Computed values

| formula | space group | system | method | result |
|---|---|---|---|---|
| zircon-type TmVO4 | - | +2% uniaxial strain along [110], other dimensions held | PBE | largest atomic spin magnetic moment 1.847 μ_B; E_strain 2.077 meV/atom; uniaxial stress (+ tensile, − compressive) 2.815 GPa |
| rubidium potassium chromium fluoride RbK2CrF7 | P4/mbm | - | r2SCAN | largest atomic spin magnetic moment 1.960 μ_B |
| cesium potassium manganese fluoride CsK3Mn2F12 | P-4m2 | - | PBE+U | largest atomic spin magnetic moment 2.970 μ_B |
| thallium vanadium oxide Tl6VO5 | I4mm | - | PBE+U | largest atomic spin magnetic moment 0.970 μ_B |
| rubidium potassium nickel fluoride Rb2KNi2F7 | I4/mmm | - | r2SCAN | largest atomic spin magnetic moment 1.730 μ_B |
| vanadium nickel telluride VNi3Te8 | - | ultrathin sheet, +2.25% biaxial strain in its plane | HSE06 | largest atomic spin magnetic moment 1.929 μ_B |
| BiMn2SbO6 | R3 | spins ferromagnetic | PBE | largest atomic spin magnetic moment 3.633 μ_B |
| potassium platinum iron oxide K3PtFeO4 | Cmcm | - | r2SCAN | largest atomic spin magnetic moment 2.810 μ_B |
| nickel chromium oxide Ni6CrO8 | R-3m | - | r2SCAN | largest atomic spin magnetic moment 2.280 μ_B |
| SrCo2Ga9 | P6/mmm | - | PBE | largest atomic spin magnetic moment 0.000 μ_B |